## amorphous In-Ga-Zn oxide (In:Ga:Zn = 10:1:1), In atom (with a share of the trapped electrons; neighbours O at 2.14, 2.20, 2.22 and 2.35 Å; nearest metal In at 2.92 Å; 1.78 Å from the defect) at an O vacancy with one H 2.1 Å away (charge -1; as H on metal; the missing O was bonded to 3 In and 1 Zn; the metals nearest to the vacant site are In at 1.6 Å, In at 1.8 Å, Zn at 2.4 Å, In at 2.8 Å and In at 3.5 Å)
DFT-r2SCAN results
remark: such values missed their lab check, which had only other elements; a learned potential made the glass; it may ionize in a larger cell; metals trap two of the electrons, and in HSE06 such forms are almost never as stable as charge +1
¹¹⁵In NMR quadrupolar coupling parameter C_Q: -214 MHz
quadrupolar asymmetry: 0.43

## amorphous InGaO_x (In/Ga = 2/1), In atom (bonded to 5 O; 3.02 Å from the defect) at two interstitial H from a split H2 (charge 0; as one H on metal and a hydroxyl; the metals nearest to either H are In at 1.7 Å, Ga at 2.5 Å, In at 2.7 Å, In at 2.8 Å and In at 3.0 Å)
DFT-r2SCAN results
remark: such values missed their lab check, which had only other elements; a learned potential made the glass
¹¹⁵In NMR quadrupolar coupling parameter C_Q: 309 MHz
quadrupolar asymmetry: 0.18

## amorphous In-Zn oxide (In:Zn = 2:1), In atom (bonded to 5 O at 2.04 to 2.24 Å), defect-free, quenched sample 4
r2SCAN with semicore states results
remark: such values missed their lab check, which had only other elements; a learned potential made the glass; the sign means little, as η is near 1
¹¹⁵In NMR quadrupolar coupling parameter C_Q: 251 MHz

## amorphous oxide with a metal composition of In:Ga:Zn = 4:1:1, In atom (bonded to 6 O; to 5 O without the defect; 3.70 Å from the defect) at an O vacancy (charge 0; the missing O was bonded to 4 In; nearest metals In at 1.8 Å, In at 2.1 Å, In at 2.2 Å, In at 2.8 Å and In at 3.5 Å)
LAK on r2SCAN geometries results
remark: such values missed their lab check, which had only other elements; a learned potential made the glass; includes a lasting rearrangement of the glass
¹¹⁵In NMR quadrupolar coupling parameter C_Q: 124 MHz

## amorphous In-Ga-Zn oxide (In:Ga:Zn = 3:2:1), In atom (bonded to 6 O; 2.87 Å from the defect) at interstitial H (charge -1; as a hydroxyl; nearest metals Ga at 2.3 Å, Ga at 2.6 Å, Zn at 2.6 Å, Ga at 2.7 Å and In at 2.9 Å)
LAK on r2SCAN geometries results
remark: such values missed their lab check, which had only other elements; a learned potential made the glass; it may ionize in a larger cell; metals trap two of the electrons, and in HSE06 such forms are almost never as stable as charge +1
¹¹⁵In NMR quadrupolar coupling parameter C_Q: 154 MHz

## amorphous InZnO_x (In/Zn = 1/2), In atom (bonded to 6 O at 2.11 to 2.34 Å), defect-free, melt-quenched sample 3
r2SCAN with semicore states results
remark: such values missed their lab check, which had only other elements; a learned potential made the glass; the sign means little, as η is near 1
¹¹⁵In NMR quadrupolar coupling parameter C_Q: 176 MHz

## amorphous In-Ga-Zn oxide (In:Ga:Zn = 2:1:2), In atom (neighbours O at 1.99, 2.02, 2.15 and 2.18 Å; nearest metal Zn at 3.09 Å; 1.69 Å from the defect) at an O vacancy (charge +2; the missing O was bonded to 2 In and 1 Zn; nearest metals In at 1.7 Å, In at 2.4 Å, Zn at 2.8 Å, Ga at 3.1 Å and Zn at 3.5 Å)
DFT-r2SCAN results
remark: such values missed their lab check, which had only other elements; a learned potential made the glass
¹¹⁵In NMR quadrupolar coupling parameter C_Q: -446 MHz
quadrupolar asymmetry: 0.50

## amorphous InZnO_x (In/Zn = 1/1), In atom (bonded to 6 O; 3.66 Å from the defect) at an O vacancy holding one H (charge -1; as H on metal; the missing O was bonded to 1 In and 2 Zn; nearest metals Zn at 1.7 Å, In at 1.9 Å, Zn at 2.0 Å, Zn at 3.1 Å and Zn at 3.4 Å)
DFT-r2SCAN results
remark: such values missed their lab check, which had only other elements; a learned potential made the glass; it may ionize in a larger cell; metals trap two of the electrons, and in HSE06 such forms are almost never as stable as charge +1
¹¹⁵In NMR quadrupolar coupling parameter C_Q: -216 MHz
quadrupolar asymmetry: 0.83

## amorphous In-Ga-Zn oxide (In:Ga:Zn = 2:3:1), In atom (bonded to 4 O; 3.83 Å from the defect) at interstitial H (charge -1; as a hydroxyl; nearest metals Ga at 2.3 Å, Zn at 2.5 Å, Zn at 2.8 Å, Ga at 2.9 Å and In at 2.9 Å)
HSE06 on r2SCAN geometries results
remark: such values missed their lab check, which had only other elements; a learned potential made the glass; it may ionize in a larger cell; metals trap two of the electrons, and in HSE06 such forms are almost never as stable as charge +1; the sign means little, as η is near 1
¹¹⁵In NMR quadrupolar coupling parameter C_Q: -122 MHz

## amorphous InZnO_x (In/Zn = 5/1), In atom (bonded to 5 O at 2.11 to 2.20 Å), defect-free, melt-quenched sample 3
LAK on r2SCAN geometries results
remark: such values missed their lab check, which had only other elements; a learned potential made the glass
¹¹⁵In NMR quadrupolar coupling parameter C_Q: 142 MHz

## amorphous In-Ga oxide (In:Ga = 1:1), In atom (bonded to 5 O at 2.08 to 2.22 Å), defect-free, quenched sample 6
LAK on r2SCAN geometries results
remark: such values missed their lab check, which had only other elements; a learned potential made the glass
¹¹⁵In NMR quadrupolar coupling parameter C_Q: -113 MHz

## amorphous oxide with a metal composition of In:Ga:Zn = 3:1:1, In atom (bonded to 6 O at 2.07 to 2.35 Å) (the lower in coupling of 2 such), defect-free, melt-quenched sample 7
LAK on r2SCAN geometries results
remark: such values missed their lab check, which had only other elements; a learned potential made the glass
¹¹⁵In NMR quadrupolar coupling parameter C_Q: -150 MHz

## amorphous InGaO_x (In/Ga = 3/1), In atom (bonded to 6 O at 2.12 to 2.36 Å) (the higher in coupling of 2 such), defect-free, melt-quenched sample 6
r2SCAN with semicore states results
remark: such values missed their lab check, which had only other elements; a learned potential made the glass
¹¹⁵In NMR quadrupolar coupling parameter C_Q: -131 MHz

## amorphous In2O3, In atom (bonded to 5 O; to 6 O without the defect; 2.95 Å from the defect) at interstitial H (charge -1; as a hydroxyl; nearest metals In at 2.5 Å, In at 2.6 Å, In at 2.7 Å, In at 2.9 Å and In at 3.0 Å)
DFT-r2SCAN results
remark: such values missed their lab check, which had only other elements; a learned potential made the glass; it may ionize in a larger cell; metals trap two of the electrons, and in HSE06 such forms are almost never as stable as charge +1
¹¹⁵In NMR quadrupolar coupling parameter C_Q: 125 MHz
quadrupolar asymmetry: 0.62